DFT results

At the r2SCAN with semicore states level, a Ga atom (bonded to 4 O at 1.80 to 1.89 Å) in InGaZnO₄ in a low-density amorphous state at 4.75 g/cm³ (defect-free, melt-quenched sample 6) (remark: such values missed their lab check; a learned potential made the glass) shows a quadrupole coupling C_Q of ⁷¹Ga of -23.2 MHz.